At the r2SCAN level, N on As's site next to Si on Ga's site in zinc-blende GaAs (F-43m) (charge -1, Cs symmetry, local vibrational mode: the 4th highest of 5) shows a proportion of the vibrational mode's kinetic energy localised on the silicon of the defect of 0.65, a mode KE fraction on one Ga (2.49 Å from defect Si) of 0.10, a higher of the kinetic energy distribution (KED) fractions for the 2 gallium atoms 1.97 Å from the defect's nitrogen of 0.06, a fraction of the mode's kinetic energy on a Ga atom 1.97 Å from the defect's N atom (smaller fraction of 2 such atoms) of 0.06, a proportion of the vibrational mode's kinetic energy localised on the nitrogen of the defect of 0.04 and a kinetic energy distribution (KED) fraction for the more strongly contributing of 2 As atoms located 2.59 Å from the defect Si of 0.02.

At the PBEsol on r2SCAN geometries level, vacancy-assisted cadmium migration in hafnium monocarbide (#225) (occupying the Hf lattice site, associated with a missing Hf atom) (remark: not checked against measurements; a lower resting form isn't counted) shows a vacancy–solute binding energy, positive for attraction of 2.43 eV.

At the r2SCAN+rVV10 level, Sn-doped polar orthorhombic ZrO2 (Pca2₁) with Sn on 6.25% of cation sites ((111) film, 0% biaxial strain, Zr30Sn2O64 SQS cell, homogeneous polarization switching via the tetragonal phase) shows a mean anion displacement between the two polarization states, relative to the cations of 0.559 Å and an effective charge of an anion over its travel of -1.96 e.

At the r2SCAN level, a Zn atom (bonded to 4 O; 3.05 Å from the defect) at an O vacancy (charge +2; the missing O was bonded to 1 In and 3 Zn; nearest metals In at 1.9 Å, Zn at 2.2 Å, Zn at 2.6 Å, Zn at 3.0 Å and Zn at 3.3 Å) in a-InZnO (In:Zn = 1:1) (remark: such values missed their lab check; a learned potential made the glass; includes a lasting rearrangement of the glass) shows a ⁶⁷Zn quadrupolar coupling constant C_Q of 50.7 MHz and an EFG asymmetry parameter η of 0.08.

At the rev-vdW-DF2//r2SCAN+rVV10 level, the initially clean α-Al2O3(1-102) surface after adsorption of 8.2 HBr molecules per nm² (simulation cell with a 1.22 nm² cross-section parallel to the surface) (remark: a rebuilt layer, which a real surface needn't reach) shows a modification-induced vacuum level shift, measured against the potential deep inside the slab of 2.62 eV.

According to r2SCAN+rVV10//rev-vdW-DF2, the reaction CH2CN* → CHCN* + H* on Al/Cu-terminated η2-CuAl(001) (axes b < c < a) (remark: the same calculation in rev-vdW-DF2 missed its lab check) has a forward activation barrier from the adsorbed reactant of 1.38 eV.

At the RPBE on rescaled r2SCAN geometries level, O bound to the Ti vacancy in Ti2CN (#141) (remark: not checked against measurements; the lowest interstitial has a host atom off its site, which may take a high barrier to reach; in the undisturbed crystal it would dissolve less, bind to vacancies much more strongly and perhaps move faster) shows a log10 of the vacancy concentration per host atom required to trap 50% of the O at 100 °C of -53.6, a log10 of the vacancy concentration per host atom required to trap 50% of the O at 400 °C of -29.7 and a log10 of the vacancy concentration per host atom required to trap 50% of the O at 800 °C of -18.6.

At the r2SCAN+rVV10//rev-vdW-DF2 level, Co(CH2CHCH2)(CO)3(g) + 6 H2O(g) = Co(s) + 3 CO2(g) + 3 CO(g) + (17/2) H2(g) (remark: this method missed its lab check, putting depositions too far uphill) shows an E_elec(products) − E_elec(reactants) of 5.76 eV, a Gibbs free energy of reaction at 200 °C and 1 bar partial pressure of each gas of -0.04 eV, a Gibbs free energy of reaction at 300 °C and 1 bar partial pressure of each gas of -0.91 eV and a Gibbs free energy of reaction at 400 °C and 1 bar partial pressure of each gas of -1.79 eV.